DFT results

Si vacancy near the interface in a HfO2/SiO2/Si(110) stack, site coordinated to 4 Si in the Si layer, 4.4 Å below its upper (110) interface with SiO2 (interface 1)
functional: HISS
remark: one site in one model; a nearby site is lower; a lower state of another sort isn't counted; the same calculation in HSE06 missed its lab check
spacing of the (q/q−1) and (q+1/q) charge transition levels, U_eff = ε(q/q−1) − ε(q+1/q), at q = +1: 0.39 eV
spacing of the (q/q−1) and (q+1/q) charge transition levels, U_eff = ε(q/q−1) − ε(q+1/q), at q = 0: 0.64 eV
spacing of the (q/q−1) and (q+1/q) charge transition levels, U_eff = ε(q/q−1) − ε(q+1/q), at q = -1: 0.37 eV

wurtzite GaN in P63mc, Ir on Ga's site, charge -1, spin 3/2, about C3v symmetry, nucleus: Ga with 4 N at 1.90 to 1.97 Å, 3.15 Å from the atom with the most spin, mean of 3 alike
functional: DD-PBE0 on HSE06 geometries
remark: the isotropic part lacks core polarization
A_iso(⁶⁹Ga): 12.4 MHz
axial hyperfine coupling constant b of ⁶⁹Ga (with A∥ = a + 2b): -0.86 MHz

adsorbate-free β-Ga2O3(010), surface Ga atom (bonded to 3 O, and to F of the adsorbate; 0.1 Å below the adsorbate-free surface's top heavy atom; Ga-O 1.80 to 1.88 Å, Ga-adsorbate F 1.89 Å) beside reacted HF (split into F (on Ga) and H (on O)), surface concentration Γ = 0.73 nm⁻²
functional: r2SCAN ΔSCF on r2SCAN+rVV10 geometries
remark: its lab check passed, but had no case like this; the surface is metastable, as it has a lower form; its calibration, in a metal, may not carry over; other products may be lower
Ga 2p3/2 core-level binding energy (CLBE, from the surface's pre-adsorption vacuum level, aligned to one measured peak): 1124.18 eV

N dangling bond (backed by two Si) with added F near the interface of Si3N4 on the polar faces of GaN, interface 2, GaN (000-1) (N face)/amorphous Si3N4, d = 1.8 Å into the Si3N4
functional: TASK
remark: one site in one model; one charge is only metastable; the glass itself may hold the carrier; a lower structure may be missing; the passivant doesn't stay bonded at the defect; the defect moves or rebonds away from this site; the carrier is trapped on other atoms nearby; the same calculation in HSE06 missed its lab check
(+1/-1) charge transition level above the VBM of GaN: 0.12 eV

MgO (magnesium monoxide), H_{i}-Al_{Mg} complex, charge +1, spin 1/2, about Cs symmetry, nucleus: Al with 6 O at 1.89 to 1.99 Å, part of the defect, 3.5 Å from the atom with the most spin
functional: r2SCAN on HSE06 geometries
remark: this charge is never the stable one; the isotropic part lacks core polarization
a_iso(²⁷Al): 10.2 MHz
²⁷Al dipolar hyperfine coupling b (A_∥ = a_iso + 2b): 1.06 MHz

H-saturated Si(100)-2×1 (two H per dimer, one on each Si), band of the rock of CH3 bonded to C (mixed with the C-C stretch of CH3 bonded to C; rock of CH3 bonded to N; the lower in wavenumber of 2 such; 3 modes per cell) at the reacting site after the step Si-H* + Hf(NEtMe)4 → Si-Hf(NEtMe)3* + HNEtMe, cell covering 1.2 square nanometres
functional: r2SCAN+rVV10
remark: the product may have lower forms
harmonic frequency ω of the band's lowest-frequency mode: 1071 cm⁻¹
harmonic vibrational frequency of the band's highest mode: 1097 cm⁻¹

H-saturated diamond(110), reaction H(g) + H* → H2(g) (abstraction by a radical) at a surface C atom, cell cross-section 1.07 nm² parallel to the surface
functional: r2SCAN+rVV10
ZPE correction to the activation barrier, relative to the adsorbed state: -0.07 eV
ZPE contribution to the saddle-point energy relative to the separated reactants: -0.06 eV
ZPE contribution to the adsorption energy of the precursor state before reaction: 0.01 eV
change in the reaction energy on including ZPE, for separated reactants going to separated products: -0.08 eV

rutile tin(IV) oxide, N_{O}-N_{O} complex, charge -1, spin 1/2, about Cs symmetry, nucleus: N with 3 Sn at 2.10 to 2.11 Å, part of the defect and with the most spin
functional: DFT-HSE06
¹⁴N HFC principal value A_ii (lowest in magnitude): -9.27 MHz
¹⁴N A-tensor eigenvalue of intermediate magnitude: -9.78 MHz
principal ¹⁴N hyperfine coupling constant of largest magnitude: 113 MHz
core spin-polarisation contribution to the ¹⁴N Fermi contact term: -42.2 MHz

diffusion of the interstitial O along the coincidence interface of NiAl(110) with Ru(0001), commensurate 8:15 supercell, rotated 30°, with Ru strained -0.2%/-2.2%
functional: DFT-r2SCAN
remark: this method missed its lab check; an idealized interface
energy barrier to migration along [001]: 0.72 eV
energy barrier to migration along [1-10]: 0.57 eV
minimum migration barrier over directions, relative to the bulk value: 0.51 eV
migration barrier in the easiest direction minus the bulk's, plus the segregation energy: -0.21 eV

a Si vacancy near the interface of SiO2 on Si0.75Ge0.25(001) strained to Si, 7.8 Å into the Si0.75Ge0.25 from interface 1, at a site bonded to 1 Ge + 3 Si
functional: HISS
remark: one site in one model; the same calculation in HSE06 missed its lab check
(+1/0) charge transition level above the VBM of Si0.75Ge0.25: 0.07 eV
(0/-1) charge transition level above the VBM of Si0.75Ge0.25: 0.60 eV
(-1/-2) charge transition level above the VBM of Si0.75Ge0.25: 1.02 eV

alpha-molybdenum(IV) telluride, Co_{i} center
functional: DFT-HSE06
d_NN(Co–Mo) at q = +1: 2.34 angstrom
d_NN(Co–Mo) at q = 0: 2.34 angstrom
d_NN(Co–Mo) at q = -1: 2.35 angstrom

amorphous phase of In-Ga-Zn-O with 2:3:1 cation stoichiometry, O atom (bonded to 1 In and 2 Ga; 3.36 Å from the defect) at interstitial H (charge -1; as a hydroxyl; nearest metals In at 2.6 Å, Ga at 2.6 Å, In at 2.7 Å, Ga at 2.8 Å and In at 2.8 Å)
functional: DFT-r2SCAN
remark: such values missed their lab check; a learned potential made the glass; metals trap two of the electrons, and in HSE06 such forms are almost never as stable as charge +1; includes a lasting rearrangement of the glass
oxygen-17 quadrupolar coupling C_Q: 5.21 MHz
quadrupolar asymmetry: 0.41